Crystal  Symmetry  System  measured  Theory  Remark  Surface energy σ [J/m^2]
TiVO4(010) surface  Cmmm  9.9-Å-thick slab  -  SevenNet-0 (machine-learned potential)  -  0.5
hexagonal MoSi2(0001) surface  -  6.6-Å-thick slab  -  PET-OMat-S (machine-learned potential)  -  1.8
CuNi(110) surface  P4/mmm  3.5-Å-thick slab  -  GGA-PBE  doubtful: it includes the strain energy of another functional's geometry  1.9
iridarsenite (IrAs2)  -  (001) facet, 11.4-Å-thick slab  -  GGA-PBE  doubtful: it includes the strain energy of another functional's geometry  1.2
HfTiSi2(100) surface  Pmn2_1  7.4-Å-thick slab  -  PET-OMat-S (machine-learned potential)  -  1.8
Ru(11-20) surface  -  8.2-Å-thick slab  -  PET-MAD-S 1.6 (machine-learned potential)  -  3.5
Si3C2Ge  I-4m2  (100) surface, 4.9 Å film  -  r²SCAN  -  1.6
AgGaSbCl(11-20) surface  R3m  6.5-Å-thick slab  -  DFT-LDA  -  0.4
ZrTiO4(100) surface  Pmn2_1  5.8-Å-thick slab  -  optB88-vdW  doubtful: it includes the strain energy of another functional's geometry  0.5
B1 LaP(001) surface  -  12.1-Å-thick slab  -  GGA-PBEsol  doubtful: it includes the strain energy of another functional's geometry  0.7
WMo(010) surface  Cmmm  13.5-Å-thick slab  -  r²SCAN  doubtful: it includes the strain energy of another functional's geometry  3.2
PtNiGe2(100) surface  Pmn2_1  7.2-Å-thick slab  -  GGA-PBE  doubtful: it includes the strain energy of another functional's geometry  1.2
SnGeO4(001) surface  P2_1/c  5.1-Å-thick slab  -  SevenNet-0 (machine-learned potential)  -  1.1
MgSiN2(11-20) surface  P3m1  6.2-Å-thick slab  -  r²SCAN  doubtful: it includes the strain energy of another functional's geometry  1.1
InGaAlSb3(010) surface  Imm2  4.4-Å-thick slab  -  PET-OMat-S+D3(BJ) (machine-learned potential)  -  0.6
InPb4Te5(100) surface  I4/mmm  6.8-Å-thick slab  -  r2SCAN+SOC  doubtful: it includes the strain energy of another functional's geometry  0.4
InAlN2(010) surface  Pna2_1  16.6-Å-thick slab  -  PET-MAD-S 1.6 (machine-learned potential)  -  1.9
AuCuSn2(10-10) surface  P-3m1  11.2-Å-thick slab  -  PET-MAD-S 1.6 (machine-learned potential)  -  0.8
Al2PAs(11-20) surface  R3m  7.9-Å-thick slab  -  vdW-DF-cx  doubtful: it includes the strain energy of another functional's geometry  1.0
PtPd3Ni2Si3(010) surface  Amm2  15.9-Å-thick slab  -  GGA-PBEsol  -  2.1
Mg4AlSb(11-20) surface  R-3m  7.0-Å-thick slab  -  SevenNet-0 (machine-learned potential)  -  0.5
PdNiSi4  R-3m  (11-20) surface, 7.9 Å film  -  rev-vdW-DF2  doubtful: it includes the strain energy of another functional's geometry  1.0
rutile VO2  P42/mnm  (100) surface, 4.5 Å film  -  GGA-PBE  -  0.7
WMo3N4(11-20) surface  P-6m2  5.7-Å-thick slab  -  GGA-PBE  doubtful: it includes the strain energy of another functional's geometry  2.4
InScZnO4(11-20) surface  R3m  6.8-Å-thick slab  -  GGA-PBEsol  -  1.1
Pb4SnSe5(010) surface  R-3m  6.4-Å-thick slab  -  DFT-LDA  -  0.6
LuNiZnIn  F-43m  (110) surface, 9.1 Å film  -  PET-OMat-S (machine-learned potential)  -  1.0
W3Mo  Cmmm  (010) surface, 8.9 Å film  -  WC  doubtful: it includes the strain energy of another functional's geometry  3.5
VSi  Amm2  (010) surface, 9.0 Å film  -  GGA-PBE  -  2.1
thortveitite-type Mg2As2O7(110) surface  C2/m  10.3-Å-thick slab  -  r²SCAN  doubtful: it includes the strain energy of another functional's geometry  0.6
CoNiSi4(100) surface  P4/nmm  7.6-Å-thick slab  -  GGA-PBE  -  1.5
omega-phase Ti(0001) surface  -  9.3-Å-thick slab  Ti (phase not stated): mean surface energy = 1.7 J/m² (high temperature, printed temperature unit doubtful)  PET-MAD-S 1.6 (machine-learned potential)  -  2.2